First-principles data

RPBE predicts that V_Rh-mediated Co_Rh diffusion in metallic rhodium (Rh) (path: the lowest for long-range travel) (remark: the same calculation in PBEsol missed its lab check) has a migration volume (positive if pressure raises the barrier) of 2.4 Å^3, a rate of change of the diffusion barrier with equibiaxial tensile strain in the (111) plane, lowest value over orientations of -69 meV/%, a dE_m/dε for in-plane biaxial strain, (111) plane (ε > 0 in tension, max. over orientations) of -43 meV/%, a minimum strain derivative of the migration barrier over orientations, uniaxial stress along [100] (tensile strain positive) of -95 meV/% and a (∂Em/∂ε)_max over orientations, uniaxial stress along [100], tension positive of 26 meV/%.

r2SCAN+rVV10 gives Cu/Au(111) (single adatom, 3% biaxial compression) a shortest adatom–Au bond length at the saddle point of the hop with the lowest activation energy of 2.45 Å, a hTS of the easiest hop (zero at the clean surface's outermost atom) of 1.80 Å, a q_Bader(TS), lowest-barrier hop of 0.34 e and a magnitude of the Hirshfeld atomic spin population N↑ − N↓ of the adatom at the easiest hop's saddle point of 0.00 μ_B.

PBEsol gives Pca2₁ ZrO2 with Y on 12.5% and W on 6.25% of the cation sites (cell and ions relaxed to zero stress, single Zr26Y4W2O64 SQS cell) (remark: not checked against measurements) a unit-cell parameter a of 5.286 Å, a b of 5.078 Å and a unit-cell edge c of 5.098 Å.

r2SCAN-D4//ωB97X-D3(BJ) predicts that the gas-phase dissociative ionization e⁻ + Zr(OtBu)4 → Zr(OtBu)3⁺ + OtBu + 2 e⁻ (remark: not checked against measurements) has an Eth (thermochemical, 0 K) of 10.30 eV.